compound; symmetry; functional; remark; ΔEf [eV atom⁻¹]
intermetallic Ti₂W₃; C2/m; r2SCAN meta-GGA; doubtful: it includes the strain energy of another functional's geometry; 0.0
Co₃NiSi₈ (cobalt nickel silicide); R3̄m; DFT (PBEsol); -; -0.6
CaInGe (calcium indium germanide); P6̄2m; PET-OMAD-S (machine-learned potential); -; -0.5
intermetallic Ti₆GaAl₅; C2/m; DFT (PBE); doubtful: it includes the strain energy of another functional's geometry; -0.4
Ti4Nb2CN; P-3m1; r2SCAN meta-GGA; -; -0.7
intermetallic Ir₃Ni₃Cd₈; C2/m; SevenNet-0 (machine-learned potential); -; 0.1
In4HfGeSi2O14; Cm; WC; doubtful: it includes the strain energy of another functional's geometry; -2.1
Nb₅MoN₆ (niobium molybdenum nitride); P6̄m2; DFT (PBEsol); -; -1.2
Sn₂CO; R3̄m; DFT-LDA; -; 0.1
Sn3Si3C4Ge2; P3m1; PET-MAD-S 1.6 (machine-learned potential); doubtful: it includes the strain energy of another functional's geometry; 0.5
GaSr₂VO₆ (gallium strontium vanadium oxide); P4/mmm; DFT (PBE); -; -2.5
Rb2Pd3S4; Fddd; DFT (PBEsol); -; -0.8